Simulation summary

Calculations on the vacancy–Zr complex (V_{N}–Zr_{Al}) in AlN (charge +1, spin 1/2, about Cs symmetry, nucleus: Al with 4 N at 1.87 to 1.89 Å, 3.18 Å from the atom with the most spin, mean of 2 alike) with DFT-HSE06 yield an aluminum-27 nuclear quadrupole coupling eQV_zz/h of -3.35 MHz, an electric field gradient asymmetry parameter of 0.40, a Voronoi atomic spin population ρ of 0.003 electrons, an integrated s spin density inside the atomic PAW sphere of 0.001 electrons and a p-projected spin magnetization within the atom's PAW sphere of 0.001 electrons.